| Compound | Space group | Functional | Shear elastic modulus [GPa] | Modulus of elasticity in tension [GPa] |
|---|---|---|---|---|
| Co1 Ge3 Sr1 | I4mm | r2SCAN meta-GGA | 45 | 116 |